According to DFT-PBEsol, Cs2Sr2PBi (P4mm) ((100) plane strained biaxially by -1.5%) has an energy relative to the unstrained cell of 2.397 meV/atom and a mean in-plane stress, positive in tension of -0.610 GPa.

According to DFT-r2SCAN, Mg2K2PSb (P4mm) has a volume of 28 Å³ per atom.

According to PET-OMat-S (machine-learned potential), SrHfV2O8 (C2/m) (-1.5% uniaxial strain along [001]) has a volume of 16 Å³ per atom.

At the DFT-HSE06 level, Li4Se3S (P3m1) (strained +3.6% in shear between [0001] and [11-20]) shows a theoretical smallest direct gap of 1.365 eV, an energy relative to the unstrained cell of 0.440 meV/atom and a shear stress of 0.251 GPa.